Computed values

At the HSE06@PBE level, Mg2CdZnO4 in P4mm shows a theoretical band gap of 1.76 eV.
At the HSE06@PBE level, cubic perovskite caesium cadmium fluoride shows a theoretical band gap of 5.33 eV.
At the PBE level, NiInSn in Amm2 shows a theoretical band gap of 0.00 eV.
At the LDA level, CoRu$_3$Si$_4$ in Pm shows a theoretical band gap of 0.00 eV.